compound & space group & method & remark & hole mass (harmonic mean over directions) [m_e] \\
\hline
CdPb3Se2STe & Cm & LAK & doubtful & 0.636 \\